compound & symmetry & case & functional & remark & result & experiment \\
\hline
TaSiC2 & Cm & Ge substituting for Si (site 1 of 2), 1 in 12 & PET-OMat-S (machine-learned potential) & - & ΔE$_{sub}$ 1.4 eV & - \\
HfTaC$_2$ & P4/nmm & - & GGA-PBEsol & - & a-axis lattice constant 3.196 Å; lattice parameter c 9.027 Å; density ρ 13.81 g/cm^3; avg. NN distance r$_{NN}$ 2.218 Å; separation of the closest pair of atoms 2.194 Å & Ta0.5Hf0.5C (alloy, rock salt, Fm-3m): density = 13.6 g/cm³ (X-ray diffraction) \\
YPdNiIn & - & (110) slab, about 9 Å thick & HSE & - & near-Fermi-level density of states (DOS, window half-width ≈ 0.2 eV) 0.455 states/eV per atom & - \\
Ge$_2$ZrF$_8$ & C2/m & chlorine substituting for fluorine (site 3 of 3), 1 in 32 & SG4 & doubtful: it includes the strain energy of another functional's geometry & ΔE$_{sub}$ 2.4 eV & - \\
fluorite-type AuIn$_2$ & - & - & AM05 & - & near-Fermi-level density of states (DOS, window half-width ≈ 0.4 eV) 0.341 states/eV per atom & - \\
CdIn$_2$Se$_4$ & I4$_1$/amd & tin substituting for indium, 1 in 8 & r²SCAN & - & a-axis lattice constant 8.103 Å; lattice parameter c 11.49 Å; average nearest-neighbor distance at the 6-coordinate dopant site 2.815 Å; change in cell volume per atom 0.758 % & - \\
Sc$_3$SiC & Pm$\bar{3}$m & - & GAM & - & near-Fermi-level density of states (DOS, window half-width ≈ 0.4 eV) 0.419 states/eV per atom & - \\
Mn$_2$BiTe & P$\bar{6}$m2 & - & PBEsol+DMFT & - & largest local d moment surviving at long times in the paramagnet 3.394 μ_B; max. d-shell μ$_{inst}$ 3.556 μ_B & - \\
Ca$_4$Ir$_4$Ru$_3$Au & P2/m & - & PET-OMat-S (machine-learned potential) & - & Hill shear modulus 45.52 GPa; modulus of elasticity (Hill average) 122.9 GPa; max. Γ phonon freq. (computed cell) 234.6 cm⁻¹; Poisson's ratio ν$_H$ in the Hill approximation 0.350; longitudinal wave speed c$_L$ in a polycrystal 4.293 km/s; transverse wave speed c$_T$ in a polycrystalline solid 2.060 km/s & - \\
Ti$_8$Ta$_2$C$_5$ & P$\bar{1}$ & - & HSE & - & near-Fermi-level density of states (DOS, window half-width ≈ 0.4 eV) 0.487 states/eV per atom & - \\
NbC & P6$_3$/mmc & tantalum substituting for niobium (site 1 of 2), 1 in 24 & HISS & - & near-Fermi-level density of states (DOS, window half-width ≈ 0.4 eV) 0.305 states/eV per atom & - \\
HfZrAl4 & F-43m & Sc substituting for Zr, 1 in 4 & HSE & - & near-Fermi-level density of states (DOS, window half-width ≈ 0.4 eV) 0.285 states/eV per atom & - \\